{"compound": "BaCuScTeS2", "space_group": "Cmcm", "method": "r²SCAN", "enthalpy of formation [eV atom⁻¹]": -1.64}
{"compound": "MgCo2MnO4", "space_group": "P2", "method": "r²SCAN+U", "enthalpy of formation [eV atom⁻¹]": -1.86}
{"compound": "silver iodate (AgIO₃)", "space_group": "P2₁2₁2₁, No. 19", "method": "r²SCAN", "enthalpy of formation [eV atom⁻¹]": -0.29, "measured": "AgIO3 (Pca21): formation enthalpy = -42.02 kcal/mol (298 K)"}
{"compound": "CdZnTe2", "space_group": "Pna21", "method": "r²SCAN", "enthalpy of formation [eV atom⁻¹]": -0.56}